crystal  space group  method  remark  result
tetragonal TiTaN  P4/nmm, #129  PBEsol  -  V/N 12 Å³ per atom
Mg2HgZnS4  R3m  PBEsol  -  modulus of rigidity (Hill average) 19.41 GPa; Young's modulus E in the Hill approximation 52.72 GPa; single-crystal elastic constant C11 92.02 GPa; single-crystal elastic constant C12 46.19 GPa
trigonal PbVAsO₆  P312, #149  r²SCAN  -  computed band-gap energy 0.6 eV
VCoPtPd  I-4m2  r²SCAN  doubtful  density of states within about 0.4 eV of the Fermi energy 0.671 states/eV per atom; DOS spin polarization near EF -54.32 %; maximum local spin moment 1.879 μB